With DFT-PBEsol, we obtain for MgKSb (P4/nmm) (on the lattice of KMgBi) an average nearest-neighbour interatomic distance of 3.178 angstrom and an average Sb-site bond length (4 nearest neighbors) of 2.937 angstrom.

With PBE+D3(BJ), we obtain for Bi<sub>2</sub>In<sub>2</sub>Ag (I4mm) (on the lattice of CuIn2Bi2) an average nearest-neighbour interatomic distance of 3.119 angstrom and an average Ag-site bond length (12 nearest neighbors) of 3.119 angstrom.

Calculations on PtHfSe<sub>4</sub> (P2/m) (-3.6% biaxial strain in the (100) plane, other dimensions held) with PBE+D3(BJ) yield an average nearest-neighbour interatomic distance of 2.562 angstrom, a shortest Pt–neighbor distance in the first coordination shell of 2.527 angstrom and a longest center-to-vertex distance in the Pt coordination polyhedron of 2.584 angstrom.

Calculations on Sr<sub>2</sub>BaO<sub>3</sub> (P-3m1) (-3% uniaxial strain along [0001], other dimensions held) with DFT-PBEsol yield an average nearest-neighbour interatomic distance of 2.583 angstrom, a shortest Ba–neighbor distance in the first coordination shell of 2.672 angstrom and a longest center-to-vertex distance in the Ba coordination polyhedron of 2.672 angstrom.

With DFT-PBEsol, we obtain for LN-type zinc metastannate (+2% uniaxial strain along [11-20], other dimensions held) an average nearest-neighbour interatomic distance of 2.021 angstrom, a shortest Sn–neighbor distance in the first coordination shell of 2.060 angstrom and a longest center-to-vertex distance in the Sn coordination polyhedron of 2.133 angstrom.

Calculations on Ti2MoAlC2 (P63mc) (-3% biaxial strain in the (11-20) plane, other dimensions held) with DFT-r2SCAN yield an average nearest-neighbour interatomic distance of 2.169 angstrom, a shortest C–neighbor distance in the first coordination shell of 2.035 angstrom and a longest center-to-vertex distance in the C coordination polyhedron of 2.167 angstrom.

With DFT-PBEsol, we obtain for ordered Ga<sub>0.5</sub>Al<sub>0.5</sub>N (Pm) (+2.4% biaxial strain in the (010) plane, other dimensions held) an average nearest-neighbour interatomic distance of 1.937 angstrom, a shortest Ga–neighbor distance in the first coordination shell of 1.959 angstrom and a longest center-to-vertex distance in the Ga coordination polyhedron of 1.998 angstrom.

Calculations on an ultrathin sheet of ordered AlTe0.25S0.25Se0.5 with DFT-PBEsol yield an average nearest-neighbour interatomic distance of 2.429 angstrom, an out-of-plane distance between the outermost atoms of 5.163 angstrom, a unit-cell parameter a of 3.767 angstrom, a b-axis lattice constant of 6.488 angstrom and an average Al-site bond length (4 nearest neighbors) of 2.498 angstrom.

With DFT-PBE, we obtain for a two-dimensional (2D) nanosheet of MoSTe (-1% uniaxial strain along a shortest lattice vector) an average nearest-neighbour interatomic distance of 2.530 angstrom, an out-of-plane distance between the outermost atoms of 3.393 angstrom, a shortest Mo–neighbor distance in the first coordination shell of 2.432 angstrom, a longest center-to-vertex distance in the Mo coordination polyhedron of 2.734 angstrom and a lateral strain ε<sub>lat</sub> (in-plane) of 0.216 %.

Calculations on SnAgCu<sub>2</sub> (Fm-3m) (+1.5% shear strain between [110] and [001]) with DFT-r2SCAN yield an average nearest-neighbour interatomic distance of 2.710 angstrom, a shortest Cu–neighbor distance in the first coordination shell of 2.709 angstrom and a longest center-to-vertex distance in the Cu coordination polyhedron of 2.751 angstrom.

Calculations on HfTi2Si2 (I4/mmm) (+2.4% biaxial strain in the (110) plane, other dimensions held) with DFT-PBE yield an average nearest-neighbour interatomic distance of 2.567 angstrom, a shortest Ti–neighbor distance in the first coordination shell of 2.614 angstrom and a longest center-to-vertex distance in the Ti coordination polyhedron of 2.746 angstrom.

Calculations on CoMnB<sub>2</sub> (Pmn2<sub>1</sub>) (+1% uniaxial strain along [100], other dimensions held) with DFT-PBEsol yield an average nearest-neighbour interatomic distance of 1.965 angstrom, a shortest Co–neighbor distance in the first coordination shell of 2.079 angstrom and a longest center-to-vertex distance in the Co coordination polyhedron of 2.128 angstrom.

With DFT-PBE, we obtain for MgHgPtGd (F-43m) (on the lattice of GdPtHgCd) an average nearest-neighbour interatomic distance of 3.051 angstrom and an average Mg-site bond length (8 nearest neighbors) of 3.051 angstrom.

With DFT-PBEsol, we obtain for Pb<sub>2</sub>Cd<sub>2</sub>S<sub>3</sub>Se (P3m1) (on the lattice of Cd2Hg2S3Se) an average nearest-neighbour interatomic distance of 2.560 angstrom and an average Pb-site bond length (4 nearest neighbors) of 2.735 angstrom.

With DFT-PBE, we obtain for ordered Hf<sub>0.5</sub>Zr<sub>0.5</sub>O<sub>2</sub> (Cmmm) (+3% uniaxial strain along [001], other dimensions held) an average nearest-neighbour interatomic distance of 2.119 angstrom, a shortest Zr–neighbor distance in the first coordination shell of 2.132 angstrom and a longest center-to-vertex distance in the Zr coordination polyhedron of 2.143 angstrom.

With DFT-PBE, we obtain for InAlN2 (R3m) (+1.6% uniaxial strain along [0001], other dimensions held) an average nearest-neighbour interatomic distance of 2.000 angstrom, a shortest Al–neighbor distance in the first coordination shell of 1.887 angstrom and a longest center-to-vertex distance in the Al coordination polyhedron of 2.017 angstrom.

With DFT-PBEsol, we obtain for NiPtFe<sub>2</sub> (Cmmm) (+3% biaxial strain in the (010) plane, other dimensions held) an average nearest-neighbour interatomic distance of 2.624 angstrom, a shortest Fe–neighbor distance in the first coordination shell of 2.624 angstrom and a longest center-to-vertex distance in the Fe coordination polyhedron of 2.686 angstrom.

With DFT-PBEsol, we obtain for rock salt titanium mononitride (Fm-3m) (+3% biaxial strain in the (110) plane, other dimensions held) an average nearest-neighbour interatomic distance of 2.135 angstrom, a shortest Ti–neighbor distance in the first coordination shell of 2.135 angstrom and a longest center-to-vertex distance in the Ti coordination polyhedron of 2.166 angstrom.

Calculations on Ru2Co2NiSi10 (R3m) (+3% biaxial strain in the (0001) plane, other dimensions held) with DFT-r2SCAN yield an average nearest-neighbour interatomic distance of 2.370 angstrom, a shortest Si–neighbor distance in the first coordination shell of 2.280 angstrom and a longest center-to-vertex distance in the Si coordination polyhedron of 2.765 angstrom.

Calculations on V<sub>2</sub>Sn<sub>2</sub>Te<sub>5</sub> (P-3m1) (on the lattice of Ge2V2Te5) with rVV10 yield an average nearest-neighbour interatomic distance of 2.880 angstrom and an average Sn-site bond length (6 nearest neighbors) of 3.106 angstrom.

With DFT-PBEsol, we obtain for Zr3Mn8Si (P3m1) (+2.4% uniaxial strain along [0001], other dimensions held) (remark: doubtful) an average nearest-neighbour interatomic distance of 2.487 angstrom, a shortest Zr–neighbor distance in the first coordination shell of 2.773 angstrom and a longest center-to-vertex distance in the Zr coordination polyhedron of 3.069 angstrom.

Calculations on ordered W<sub>0.5</sub>Mo<sub>0.5</sub>O<sub>3</sub> (P2<sub>1</sub>) (-2.25% uniaxial strain along [010], other dimensions held) with DFT-PBEsol yield an average nearest-neighbour interatomic distance of 1.770 angstrom, a shortest W–neighbor distance in the first coordination shell of 1.763 angstrom and a longest center-to-vertex distance in the W coordination polyhedron of 2.145 angstrom.

Calculations on a sheet of Hf3Se5Te (+2.4% biaxial strain in its plane) with DFT-PBE yield an average nearest-neighbour interatomic distance of 2.715 angstrom, an out-of-plane distance between the outermost atoms of 3.375 angstrom, a shortest Hf–neighbor distance in the first coordination shell of 2.682 angstrom and a longest center-to-vertex distance in the Hf coordination polyhedron of 2.932 angstrom.

Calculations on Cd<sub>4</sub>Mg<sub>3</sub>S<sub>2</sub>Se<sub>5</sub> (R3m) (on the lattice of Mg3Zn4S2Se5) with DFT-PBE yield an average nearest-neighbour interatomic distance of 2.473 angstrom and an average Cd-site bond length (4 nearest neighbors) of 2.531 angstrom.

Calculations on MoHfN<sub>2</sub> (P-6m2) (+2.4% biaxial strain in the (11-20) plane, other dimensions held) with DFT-PBE yield an average nearest-neighbour interatomic distance of 2.268 angstrom, a shortest Hf–neighbor distance in the first coordination shell of 2.294 angstrom and a longest center-to-vertex distance in the Hf coordination polyhedron of 2.315 angstrom.

With DFT-PBE, we obtain for CdK<sub>4</sub>P<sub>2</sub> (R-3m) (on the lattice of K4ZnP2) an average nearest-neighbour interatomic distance of 2.882 angstrom and an average Cd-site bond length (2 nearest neighbors) of 2.394 angstrom.

With DFT-PBEsol, we obtain for Pb<sub>3</sub>Si<sub>3</sub>P<sub>8</sub> (P-6) (on the lattice of Ge3Si3P8) an average nearest-neighbour interatomic distance of 2.415 angstrom and an average Pb-site bond length (4 nearest neighbors) of 2.756 angstrom.

Calculations on Ge<sub>2</sub>SiN<sub>4</sub> (P2<sub>1</sub>/m) (+1.5% biaxial strain in the (001) plane, other dimensions held) with DFT-PBEsol yield an average nearest-neighbour interatomic distance of 1.793 angstrom, a shortest N–neighbor distance in the first coordination shell of 1.740 angstrom and a longest center-to-vertex distance in the N coordination polyhedron of 1.872 angstrom.

Calculations on hafnium orthosilicate (HfSiO<sub>4</sub>) (Cmmm) (on the lattice of GeSiO4) with DFT-PBEsol yield an average nearest-neighbour interatomic distance of 1.750 angstrom and an average Hf-site bond length (6 nearest neighbors) of 1.954 angstrom.

Calculations on a two-dimensional (2D) nanosheet of ordered PtS<sub>0.5</sub>Se<sub>1.5</sub> (-2% biaxial strain in its plane) with DFT-PBEsol yield an average nearest-neighbour interatomic distance of 2.428 angstrom, an out-of-plane distance between the outermost atoms of 2.758 angstrom, a shortest S–neighbor distance in the first coordination shell of 2.372 angstrom and a longest center-to-vertex distance in the S coordination polyhedron of 2.385 angstrom.

Calculations on NbLi<sub>4</sub>O<sub>4</sub> (I4/m) (+1.5% biaxial strain in the (001) plane, other dimensions held) with DFT-PBEsol yield an average nearest-neighbour interatomic distance of 1.944 angstrom, a shortest Li–neighbor distance in the first coordination shell of 1.947 angstrom and a longest center-to-vertex distance in the Li coordination polyhedron of 2.052 angstrom.

With DFT-PBEsol, we obtain for Rb2CdSnIBr5 (Pmmm) (on the lattice of Rb2PbSnIBr5) an average nearest-neighbour interatomic distance of 3.098 angstrom and an average Cd-site bond length (6 nearest neighbors) of 2.894 angstrom.